Simulation summary

WMoN2 (P3m1), O substituting for N (site 4 of 4), 1 in 16; LDA; cell parameter a 2.818 Å; cell length c 11.36 Å; average distance from the dopant site to its 6 nearest neighbors 2.193 Å; change in average atomic volume 0.256 %
vacancy-ordered double perovskite cesium hexabromostannate(IV), neutral vacant Cs site (Va_Cs), 36-atom cell; PBE; calculated largest energy gap near the Fermi level 1.214 eV; calculated energy gap between occupied and unoccupied states 0.000 eV
MoN (Amm2), Nb substituting for Mo, under -3% of biaxial strain in the (10-10) plane, 1 in 16; PBE (remark: doubtful: it includes the strain energy of another functional's geometry); ΔE_sub -1.6 eV
monoclinic Pd4GeSi3 (Pm); PET-OMat-S (machine-learned potential); E_f -0.5 eV/atom
trigonal SnGe2SeTe2 (11-20) (P3m1), 6.3 Å film; r2SCAN; electron affinity (EA) 4.3 eV
monoclinic RuCoGeSi (100) (P2_1), 13.9 Å film; r2SCAN; magnetization M 0.2 μB per atom
rhombohedral MgAu2TiGe2 (R3m); PET-OMAD-S (machine-learned potential); E_f -0.3 eV/atom
InAl4 (I4/mmm); PBE; cell parameter a 2.968 Å; cell length c 21.21 Å
orthorhombic TaNbAs2 (010) (Imm2), 5.2 Å film; LDA (remark: doubtful: it includes the strain energy of another functional's geometry); surface energy σ 2.7 J m-2
CsNiCl3-type cesium cadmium tribromide (10-10), 6.8 Å film; TPSS; electron affinity (EA) 2.4 eV
orthorhombic tin(II) oxide (Pmn2_1), sheet, 3 layers; PBE+D3(BJ); mean NN distance 2.153 Å; distance between the outermost atomic planes 14.21 Å; average interlayer spacing 5.759 Å
Pt2Pd2Se4TeS3, sheet; PBE0@PBE (remark: doubtful); ionization potential (IP) 6.5 eV
orthorhombic Nb4TaC3N2 (Amm2); PBE; E_f -0.6 eV/atom
orthorhombic LiSrSb (Pnma); TPSS (remark: doubtful: it includes the strain energy of another functional's geometry); E_f -1.0 eV/atom
monoclinic tetratantalum hafnium pentacarbide (100) (C2/m), 4.6 Å film; PBEsol; WF 4.5 eV
orthorhombic LiInF4 (010) (Pbcn), 5.9 Å film; PBEsol; electron affinity (EA) 4.6 eV
rhombohedral MgZnSe2 (R3m); r2SCAN; E_f -1.1 eV/atom
MoVS2Te2 (P-6m2), Al substituting for Mo, 1 in 4; LDA; N(E) within ~0.4 eV of EF 0.630 states/eV per atom; spin polarisation in the vicinity of the Fermi level -9.53 %; total spin moment per cell 3.526 μB; maximum local spin moment 0.901 μB
cubic LiCa2Tl (Fm-3m), Ge at the Tl position (Ge_Tl), 1 in 8; PBEsol; cell parameter a 7.567 Å; average distance from the dopant site to its 8 nearest neighbors 3.210 Å; change in average atomic volume -1.753 %
orthorhombic SiGe (001) (Pmma), 16.5 Å film, hydrogen-capped; HSE06@PBE; calculated smallest valence-to-conduction band gap at the same k-point 1.370 eV
tetragonal Li3In (100) (I4/mmm), 4.2 Å film; PBE; calculated bandgap energy 0.0 eV
PdNiGe2, (100) film, about 9 Å thick (on the ordered crystal's own axes); LDA; N(E) within ~0.2 eV of EF 0.491 states/eV per atom
BeGeAsP (Pm); PBE; N(E) within ~0.4 eV of EF 0.063 states/eV per atom
rutile GeO2 (P42/mnm), (100) surface, 6.7 Å film; PBEsol+D3(BJ); ionization potential (IP) 8.4 eV